Calculated properties

| crystal | case | functional | remark | result |
|---|---|---|---|---|
| phosphorus vacancy near the heterointerface of pseudomorphic In0.5Ga0.5P grown on GaAs(001) | In0.5Ga0.5P side of interface 1, d = 0.7 Å, NN = 3 Ga + 1 In | DFT-HSE06 | one site in one model | total spin magnetic moment (q = +2) 1 μ_B; smallest Ga-In spacing across the vacancy for defect charge +2 4.12 Å; Hirshfeld spin on the main spin-bearing atom, In, q = +2 0.36 μ_B |
| substitutional P at the S site in a freestanding 2H-MoS2 monolayer under a tensile biaxial strain of 4% | - | DFT-HSE06 | such sites, shapes and spins missed their lab check | net spin polarization N_↑ − N_↓ in the +1 charge state 0.0 μ_B; P–Mo bond length to the nearest neighbor (q = +1) 2.40 Å; net spin polarization N_↑ − N_↓ in the 0 charge state 1 μ_B; P–Mo bond length to the nearest neighbor (q = 0) 2.40 Å; QB(P) at q = 0 -0.41 e; net spin polarization N_↑ − N_↓ in the -1 charge state 0.0 μ_B |
| a Ge vacancy near the interface of HfO2 on Ge(001) | 3.2 Å into the Ge from interface 1, the upper (001) face of Ge against HfO2, at a site bonded to 4 Ge | DFT-HSE06 | one site in one model | total spin magnetic moment (q = -1) 1 μ_B; minimum Ge–Ge distance across the vacancy (q = -1) 3.35 Å; Hirshfeld spin on the main spin-bearing atom, Ge, q = -1 0.21 μ_B |
| O vacancy with added S near the interface of SiO2 on the polar faces of 4H-SiC | d = 0.7 Å into a-SiO2 from interface 2, 4H-SiC(000-1) C face / a-SiO2 | DFT-HSE06 | one site in one model | total spin magnetic moment (q = +1) 1 μ_B; minimum bond length at the S atom (S–C bond), charge state +1 1.724 Å; IAO partial charge on S (charge state +1) 0.26 e; Hirshfeld spin on the main spin-bearing atom, S, q = +1 0.48 μ_B |
| one Br atom on free-standing graphene with a four-atom hole (one C and its three neighbours) | at the TS for diffusion through the layer | r2SCAN+rVV10 | bonds of the sheet break open | total magnetization 0.00 μ_B |
| interstitial H in the Al2O3/Si(001) interface region | 1.0 Å deep in a-Al2O3 beyond interface no. 2 (lower Si(001) face), attached to 1 O at charge state +1, to 1 Si at charge state -1 | DFT-HSE06 | one site in one model; its rebonding leaves an atom further out short of a bond | total spin magnetic moment (q = 0) 1 μ_B; minimum bond length at the H atom (H–Si bond), charge state 0 1.510 Å; IAO partial charge on H (charge state 0) -0.11 e; Hirshfeld spin on the main spin-bearing atom, Si, q = 0 0.46 μ_B |
| O vacancy with added N near the interface of SiO2 on the polar faces of Al0.25Ga0.75N | 1.0 Å into amorphous SiO2 from interface 1 (metal-polar Al0.25Ga0.75N(0001)/SiO2) | DFT-HSE06 | one site in one model | total spin magnetic moment (q = 0) 1 μ_B; minimum bond length at the N atom (N–Si bond), charge state 0 1.705 Å; IAO partial charge on N (charge state 0) -0.79 e; Hirshfeld spin on the main spin-bearing atom, N, q = 0 0.75 μ_B |
| oxygen-vacancy–chlorine complex near the interface of an amorphous HfO2 film on amorphous SiO2 | 1.2 Å deep in a-HfO2, measured from interface 1 | DFT-HSE06 | one site in one model | total spin magnetic moment (q = -1) 0.00 μ_B; minimum bond length at the Cl atom (Cl–Hf bond), charge state -1 2.526 Å; IAO partial charge on Cl (charge state -1) -0.26 e |
| W on Ga's site with added H near the interface of amorphous Al2O3 on β-Ga2O3(-201) | β-Ga2O3, d = 2.3 Å from interface 1 | DFT-HSE06 | one site in one model; the passivant doesn't stay bonded at the defect; its depth differs with its charge | total spin magnetic moment (q = +3) 1 μ_B; Hirshfeld spin on the main spin-bearing atom, W, q = +3 0.76 μ_B |
| single Mo interstitial in amorphous SiOₓ, x = 1.5 | net charge +1, mean of the cells | DFT-r2SCAN | the glass is a bond-switching model | M_tot (migration transition state) 3 μ_B; glass strain energy at the top of the migration barrier 1.34 eV |
| Ge vacancy near the interface of pseudomorphic Si on Si0.75Ge0.25(001) | in Si0.75Ge0.25, 2.1 Å from interface 1, bonded to 4 Si atoms | DFT-HSE06 | one site in one model | total spin magnetic moment (q = -1) 1 μ_B; minimum Si–Si distance across the vacancy (q = -1) 2.77 Å; Hirshfeld spin on the main spin-bearing atom, Si, q = -1 0.28 μ_B |
| near-interface Si vacancy in SiO2/Si0.5Ge0.5(001) with the Si0.5Ge0.5 strained to match Si | 0.9 Å into the Si0.5Ge0.5 from interface 1, at a site bonded to 1 Ge + 2 O + 1 Si | DFT-HSE06 | one site in one model; the defect moves or rebonds away from this site | total spin magnetic moment (q = 0) 0.00 μ_B; smallest O-Si spacing across the vacancy for defect charge 0 1.62 Å |
| one H2O molecule on free-standing graphene with a four-atom hole (one C and its three neighbours) | at the TS for diffusion through the layer | rev-vdW-DF2 on r2SCAN+rVV10 geometries | the spin state depends on the k-mesh | total magnetization 0.70 μ_B |
| Mg on Hf's site near the interface of amorphous HfO2 on amorphous InGaZn4O7 | 0.7 Å into the amorphous HfO2 from interface 1, at a site bonded to 5 O | DFT-HSE06 | one site in one model | total spin magnetic moment (q = -1) 1 μ_B; minimum bond length at the Mg atom (Mg–O bond), charge state -1 1.954 Å; IAO partial charge on Mg (charge state -1) 1.61 e; Hirshfeld spin on the main spin-bearing atom, O, q = -1 0.49 μ_B |
| near-interfacial oxygen vacancy in the HfO2/GaN(0001) system | 3.0 Å into amorphous HfO2 from interface 1 (Ga face, (0001), of GaN), site bonded to 3 Hf | DFT-HSE06 | one site in one model | total spin magnetic moment (q = 0) 0.00 μ_B; minimum Hf–Hf distance across the vacancy (q = 0) 2.99 Å |
| near-interfacial nitrogen vacancy in the Si3N4/GaN(1-100) system | in GaN, 1.6 Å from interface 2, bonded to 4 Ga atoms | DFT-HSE06 | one site in one model | total spin magnetic moment (q = 0) 1 μ_B; minimum Ga–Ga distance across the vacancy (q = 0) 2.82 Å; Hirshfeld spin on the main spin-bearing atom, Ga, q = 0 0.16 μ_B |
| O-vacancy–F complex near the interface of SiO2 on Si0.25Ge0.75(001) at its own relaxed lattice constant | 0.0 Å deep in a-SiO2, measured from interface 1 | DFT-HSE06 | one site in one model | total spin magnetic moment (q = +1) 0.00 μ_B; minimum bond length at the F atom (F–Si bond), charge state +1 1.737 Å; IAO partial charge on F (charge state +1) -0.47 e |
| a regular Ge-Ge bond with added NH near the interface of GeO2 on Ge(001) | 1.1 Å into the Ge from interface 1 | DFT-HSE06 | one site in one model | total spin magnetic moment (q = -1) 1 μ_B; Hirshfeld spin on the main spin-bearing atom, Ge, q = -1 0.22 μ_B |
| interstitial nitrogen near the interface between amorphous HfO2 and the underlying amorphous In3GaZn2O8 | 0.6 Å into the amorphous In3GaZn2O8 from interface 2, bonded to 2 O at charge +3, bonded to 2 Hf + 1 In + 1 O at charge -1 | DFT-HSE06 | one site in one model | total spin magnetic moment (q = 0) 1 μ_B; minimum bond length at the N atom (N–O bond), charge state 0 1.340 Å; IAO partial charge on N (charge state 0) -0.32 e; Hirshfeld spin on the main spin-bearing atom, N, q = 0 0.65 μ_B |
| C_O-H complex near the a-Al2O3/a-InGaZnO4 interface | 2.8 Å deep in a-InGaZnO4, measured from interface 1 | DFT-HSE06 | one site in one model; the passivant doesn't stay bonded at the defect; its depth differs with its charge | total spin magnetic moment (q = +7) 0.00 μ_B |
| N_O near the Al2O3/Al0.25Ga0.75N(0001) interface | Ga-face (0001) Al0.25Ga0.75N against a-Al2O3, interface 1, 1.0 Å into the amorphous side, local environment 2 Al + 1 Ga | DFT-HSE06 | one site in one model | total spin magnetic moment (q = +2) 1 μ_B; minimum bond length at the N atom (N–O bond), charge state +2 1.334 Å; IAO partial charge on N (charge state +2) -0.30 e; Hirshfeld spin on the main spin-bearing atom, N, q = +2 0.60 μ_B |
| an O vacancy with added F near the interface of amorphous Al2O3 on monolayer WSe2 | 1.7 Å into the amorphous Al2O3 from interface 1 | HSE06+D3(BJ) | one site in one model | total spin magnetic moment (q = -1) 0.00 μ_B; minimum bond length at the F atom (F–Al bond), charge state -1 1.740 Å; IAO partial charge on F (charge state -1) -0.49 e |
| C_O-H complex near the a-SiO2/a-InGaZnO4 interface | 6.4 Å deep in a-InGaZnO4, measured from interface 2 | DFT-HSE06 | one site in one model | total spin magnetic moment (q = +5) 0.00 μ_B |
| Fe_Mo-V_Te defect pair in a free-standing 2H-MoTe2 monolayer | - | DFT-HSE06 | may be a broken-symmetry spin state; such sites, shapes and spins missed their lab check | net spin polarization N_↑ − N_↓ in the +1 charge state 5 μ_B; net spin polarization N_↑ − N_↓ in the 0 charge state 4 μ_B; net spin polarization N_↑ − N_↓ in the -1 charge state 3 μ_B; net spin polarization N_↑ − N_↓ in the -2 charge state 4 μ_B |